{"compound": "gas-phase ion-pair formation e⁻ + TaCl4(NHMe) → TaCl3(NHMe)⁺ + Cl⁻ + e⁻", "method": "PBE0-D3(BJ)//ωB97X-D3(BJ)", "remark": "not checked against measurements", "0 K thermochemical limit for the reaction [eV]": 6.84}